DFT results

When hexagonal ZnTe [P6$_3$mc] is calculated with r2SCAN+rVV10, the binding energy of a hydrogen-like donor is 16.7 meV, the orbital radius of a hydrogen-like donor is 43.1 Å and the static permittivity that screens a point charge is 10.0.
When orthorhombic NaNb$_3$O$_8$ [Ibam] is calculated with DFT-r2SCAN, the shear modulus is 53 GPa and the Young's modulus is 145 GPa.
We ran DFT-r2SCAN on cubic Cs$_2$Sn$_2$O$_3$ [I2$_1$3] and found that its net magnetic moment is 0.0 μB/atom.
We ran r2SCAN+rVV10 on the NaCl-type LuS (100) surface and found that its surface energy is 0.8 J/m2.